Calculated properties

* GeSi4C4Sn (P3m1), +1% (10-10) biaxial strain: MACE-MPA-0 (machine-learned potential) mean atomic volume 13.6 Å3/atom